First-principles data

Crystal & Space group & Functional & Result \\
\hline
Y3As2Se & P-3m1 & r²SCAN & number of electrons in occupied 4d states per Y atom 2.0; number of electrons in occupied 4s states per As atom 1.5; occupied As 4s band centre relative to E$_F$ -11.30 eV; number of electrons in occupied 4p states per As atom 4.0; occupied As 4p band centre relative to E$_F$ -3.21 eV; number of electrons in occupied 4p states per Se atom 4.7 \\
FeYGe$_2$ & Pnma & r²SCAN & number of electrons in occupied 4p states per Ge atom 3.0; occupied Ge 4p band centre relative to E$_F$ -3.71 eV \\